DFT results

- Hf₃S₂Se₃Te (space group P3m1): PBE+SOC (remark: doubtful) mean density of states in a window of roughly ±0.2 eV centred on EF 0.146 states/eV per atom
- B2 NiGa (space group Pm-3m): DFT (PBE) mean density of states in a window of roughly ±0.2 eV centred on EF 0.448 states/eV per atom, average vF 7.107 10⁵ m/s, direction-averaged ωp 7.047 eV, direction-averaged resistivity scaling figure of merit (ρ0λ) 7.247 10⁻¹⁶ Ω m²
- vanadium tungsten oxide (VWO₅) (space group I4mm): DFT-LDA mean density of states in a window of roughly ±0.2 eV centred on EF 0.304 states/eV per atom
- Mo₂Ir intermetallic (space group Fm3̄m), P = 3 GPa: SCAN mean density of states in a window of roughly ±0.2 eV centred on EF 0.798 states/eV per atom, average vF 4.178 10⁵ m/s
- TiPd₂Zn intermetallic (space group P4/mmm): SCAN mean density of states in a window of roughly ±0.2 eV centred on EF 0.717 states/eV per atom, average vF 3.356 10⁵ m/s
- lanthanum cadmium germanide (La₂CdGe) (space group Amm2), fixed La₂CdSi cell: DFT (PBE) mean density of states in a window of roughly ±0.2 eV centred on EF 1.080 states/eV per atom, average vF 2.061 10⁵ m/s
- TiW2Ta2 (space group Cm): optB88-vdW mean density of states in a window of roughly ±0.2 eV centred on EF 1.125 states/eV per atom
- rubidium indium copper chloride (Rb₂InCuCl₆) (space group Fm3̄m): vdW-DF-C09 mean density of states in a window of roughly ±0.2 eV centred on EF 0.165 states/eV per atom